Simulation summary

compound; symmetry; theory; quadrupole coupling size (In) [MHz]; highest NQR line (In) [MHz]
tetragonal HfZr9In2; P4/mmm, no. 123; r²SCAN; 48.2; 8.04